With scalar-relativistic MP2, we obtain for an isolated pair of neutral Cu and Tc atoms (lowest electronic state found, head-on collision, by centre-of-mass energy) (remark: not checked against measurements; less sure, as one determinant describes the pair poorly) a closest-approach distance at 10 eV of 1.530 Å, a closest-approach distance at 30 eV of 1.291 Å, a closest-approach distance at 100 eV of 1.038 Å and a closest-approach distance at 300 eV of 0.814 Å.

Calculations on a pair of neutral Br and Ir atoms in vacuum (lowest state found, head-on (180° c.m. scattering), c.m. energies) with scalar-relativistic MP2 (remark: not checked against measurements; lacks spin-orbit coupling, which matters here) yield a closest-approach distance at 1 eV of 1.789 Å, a closest-approach distance at 3 eV of 1.722 Å, a closest-approach distance at 10 eV of 1.585 Å, a closest-approach distance at 30 eV of 1.401 Å and a closest-approach distance at 100 eV of 1.160 Å.